First-principles data

## Si (elemental silicon), native Si interstitial paired with a substitutional Sn dopant (Siᵢ–Sn(Si)), charge +1, spin 1/2, about Cs symmetry, nucleus: Si with 4 Si at 2.35 to 2.38 Å, 3.06 Å from the atom with the most spin, mean of 2 alike
r2SCAN on HSE06 geometries results
remark: this charge is never the stable one
Voronoi atomic spin population ρ: 0.019 electrons